Computed values

Within r2SCAN, hexagonal B2Ni3Y (space group P6/mmm) is found to have an elastic constant (C11) of 309 GPa, an elastic constant (C12) of 131 GPa, an elastic constant (C13) of 159 GPa, an elastic constant (C33) of 298 GPa and an elastic constant (C44) of 124 GPa.